At the HSE06 on r2SCAN geometries level, an O atom (bonded to 2 In and 1 Ga; 2.72 Å from the defect) at an O vacancy holding one H (charge +1; as H on metal; the missing O was bonded to 1 In and 3 Zn; nearest metals Zn at 1.9 Å, Zn at 2.3 Å, In at 2.6 Å, Zn at 2.9 Å and Ga at 3.2 Å) in amorphous InGaZnO4 (cooled at 270 K/ps) (remark: such values missed their lab check; a learned potential made the glass; includes a lasting rearrangement of the glass) shows a quadrupole coupling C_Q of ¹⁷O of 5.61 MHz.